DFT results

Ni (nickel) (space group Fm-3m), Cd solute atom at the (111) surface, unreconstructed, with the B step (close-packed, with a triangular microfacet), on the vicinal (332) surface with terraces 11.3 Å wide, one Cd per 7.3 Å of step, with Cd in place of a step-edge Ni atom by r2SCAN+rVV10 on rescaled PBEsol geometries → magnetic moment of Cd 0.0 μB